Computed values

[HSE06] C2N4Ta3W3 (P3m1), oxygen atom occupying a nitrogen lattice site (site 3 of 4), 1 of 16 replaced (remark: doubtful: the cell isn't fully relaxed): density of states within about 0.4 eV of the Fermi energy = 0.183 states/eV per atom
[r2SCAN+rVV10] Mo4Ni3 (Cmmm), manganese atom occupying a molybdenum lattice site (15-fold site), 1 of 16 replaced (remark: doubtful: the cells may be in different spin or electronic states, so their differences needn't come from the stated change): density of states within about 0.4 eV of the Fermi energy = 0.935 states/eV per atom
[r2SCAN] As2MoTa (P-3m1), titanium atom occupying a molybdenum lattice site, 1 of 9 replaced: density of states within about 0.4 eV of the Fermi energy = 0.416 states/eV per atom
[vdW-DF2] Hf4GaN2 (P21/m), neutral Hf vacancy (3-fold site), 28-atom cell: density of states within about 0.4 eV of the Fermi energy = 0.351 states/eV per atom
[HSE06] AgCu3Zn4 (P4/mmm), cadmium atom occupying a copper lattice site (site 3 of 3), 1 of 12 replaced: density of states within about 0.4 eV of the Fermi energy = 0.211 states/eV per atom
[HSE06] AlMgRh2 (P4/mmm), indium atom occupying a magnesium lattice site, 1 of 8 replaced: density of states within about 0.4 eV of the Fermi energy = 0.224 states/eV per atom
[r2SCAN] IrLi2Mg (Fmmm): density of states within about 0.4 eV of the Fermi energy = 0.417 states/eV per atom
[rSCAN] rock-salt ZrN (Fm-3m): density of states within about 0.4 eV of the Fermi energy = 0.319 states/eV per atom